DFT results

CaB2C2 (space group I4/mcm) by the study of doping limits (r2SCAN, against HSE06's band edges) => p-type doping limit above the valence-band top -0.24 eV, n-type doping limit below the conduction-band bottom -1.97 eV
Sc16Sr7TeSe32 (space group P-1) by HSEsol => volume 26.4 Å³ per atom
Sr2Pb6La4V5S22 (space group P-1) by r2SCAN+rVV10 => largest atomic moment 1.54 μB, magnetisation 0.00 T, lead of parallel spins over the best other order -3 meV per magnetic atom
In2Zr3N2 (space group R-3m), spin-unpolarized by r2SCAN => density 7.45 g/cm³, cohesive energy 5.66 eV/atom, states at Fermi level 0.677 per eV per atom